{"formula": "Zr6TiV3Ag2", "sg": "I4mm", "xc": "GGA-PBEsol", "remark": "doubtful", "volume per atom [Å³/atom]": 18.6}